Simulation summary

Task: estimate the r2SCAN meta-GGA result for BN (No. 186) (WZ, [2-1-10] tension, other σ_ij = 0) (remark: past the first instability in r2SCAN).
Answer: distance between the B-N neighbours that the load stretches most (at 17.5% tensile strain) 1.750 Å, distance between the B-N neighbours that the load stretches most (at 20% tensile strain) 1.782 Å, distance between the B-N neighbours that the load stretches most (at 22.5% tensile strain) 1.816 Å, distance between the B-N neighbours that the load stretches most (at 25% tensile strain) 1.849 Å and distance between the B-N neighbours that the load stretches most (at 27.5% tensile strain) 1.884 Å